Computed values

According to r2SCAN, a (100)-oriented YCu4As2 surface (space group P42/mnm, #136) (slab thickness = 3.7 Å) has a vacuum work function of 4.21 eV.
According to PBEsol, the (100) surface of NbW2Mo4 (space group Fmmm) (7.9 Å film) has a vacuum work function of 4.20 eV.
According to HSE06, a (010) film of Ta2NbAsP2 (~15 Å thick ({10-10} of the parent hexagonal lattice), outermost Ta replaced by W) has a vacuum work function of 4.54 eV.
According to PBEsol, the (100) surface of EuIn2Ir4Ge4 (space group I-42m) (10.4 Å film) has a vacuum work function of 4.64 eV.
At the r²SCAN+D3(BJ) level, a sheet of Zr3NbTe8 (space group R-3m) (1 layer) (remark: doubtful) shows a vacuum work function of 4.85 eV.
According to PBEsol, a (111)-oriented L12 DyAl3 surface (slab thickness = 9.7 Å) has a vacuum work function of 3.78 eV.
At the vdW-DF-cx level, a (110) film of MoNi2Zn (thickness ≈ 7 Å) shows a vacuum work function of 4.61 eV.
According to r2SCAN, a (110)-oriented Ru4CoAl5 surface (space group P4/mmm, #123) (slab thickness = 8.3 Å) has a vacuum work function of 4.80 eV.